DFT results

zinc-blende GaAs (F-43m), vacancy of Ga, charge -1, spin 1, about C3v symmetry, nucleus: As with 3 Ga at 2.43 Å, 3.63 Å from the atom with the most spin by DFT-HSE06 (remark: probably depends on the cell's size; rough, as it's sensitive to the k-mesh; the isotropic part lacks core polarization; in a test radical the isotropic part was over 25% off the all-electron value) -> ⁷⁵As principal hyperfine coupling constant of smallest magnitude -8.64 MHz, arsenic-75 hyperfine tensor eigenvalue with the middle absolute value -8.64 MHz, arsenic-75 hyperfine tensor eigenvalue with the largest absolute value -11.8 MHz
alpha-Al2O3 (#167), As_Al, charge -1, spin 1/2, about C3 symmetry, nucleus: As with 3 O at 1.98 Å, part of the defect and with the most spin by DFT-HSE06 (remark: the isotropic part lacks core polarization; in a test radical the isotropic part was over 25% off the all-electron value) -> ⁷⁵As principal hyperfine coupling constant of smallest magnitude 328 MHz, arsenic-75 hyperfine tensor eigenvalue with the middle absolute value -672 MHz, arsenic-75 hyperfine tensor eigenvalue with the largest absolute value -672 MHz
low quartz (SiO2), N_O–As_Si, charge -1, spin 1/2, about C1 symmetry, nucleus: As with 1 N at 1.70 Å and 3 O at 1.80 to 1.95 Å, part of the defect and with the most spin by DFT-HSE06 (remark: this charge is never the stable one; the isotropic part lacks core polarization; in a test radical the isotropic part was over 25% off the all-electron value) -> ⁷⁵As principal hyperfine coupling constant of smallest magnitude 3545 MHz, arsenic-75 hyperfine tensor eigenvalue with the middle absolute value 3579 MHz, arsenic-75 hyperfine tensor eigenvalue with the largest absolute value 3870 MHz
wurtzite ZnO, As_O, charge 0, spin 1/2, about Cs symmetry, nucleus: As with 4 Zn at 2.33 to 2.35 Å, part of the defect and with the most spin by DFT-HSE06 (remark: the isotropic part lacks core polarization; in a test radical the isotropic part was over 25% off the all-electron value) -> ⁷⁵As principal hyperfine coupling constant of smallest magnitude -279 MHz, arsenic-75 hyperfine tensor eigenvalue with the middle absolute value -279 MHz, arsenic-75 hyperfine tensor eigenvalue with the largest absolute value 348 MHz